| crystal | symmetry | case | method | calculated bandgap energy [eV] | experiment |
|---|---|---|---|---|---|
| trigonal In2B2N3As | P3m1, no. 156 | - | rev-vdW-DF2 | 0.0 | - |
| orthorhombic TaRu | Cmcm, no. 63 | - | HSE | 0.0 | - |
| trigonal ordered Ga0.75Al0.25P0.25As0.75 | P3m1, no. 156 | - | GGA-PBEsol | 0.8 | - |
| HfRu5Al4 | P4/mmm | at 5 GPa | LAK | 0.0 | - |
| cubic EuMg2La | Fm-3m, no. 225 | - | HSE12 | 0.0 | - |
| trigonal CoNiW2P4 | P-3m1, no. 164 | at a pressure of 3 GPa | r²SCAN | 0.0 | - |
| NbAl5 | R32 | - | HSEsol | 0.0 | - |
| monoclinic ordered In0.8Al0.2P0.4Sb0.6 | C2, no. 5 | +1.8% shear, axes [001] and [010] | HSE | 0.9 | - |
| orthorhombic NbMo | Imm2, no. 44 | - | DFT-LDA | 0.0 | - |
| 21R-carborundum | R3m, no. 160 | - | WC | 1.8 | band gap 2.86 eV (21R, 4.2 K, indirect, exciton gap (exciton binding energy not added)) |
| hexagonal CaNi2Ga | P63/mmc, no. 194 | - | HSE | 0.0 | - |
| rhombohedral BaBi2Al2O7 | R32, no. 155 | - | r²SCAN | 3.8 | - |